[DFT (LDA)] trigonal VSe2 (P-3m1) (remark: doubtful: it includes the strain energy of another functional's geometry): E_form = -0.7 eV/atom
[PBE+D3] rhombohedral HAsSe3 (R-3): E_form = 0.2 eV/atom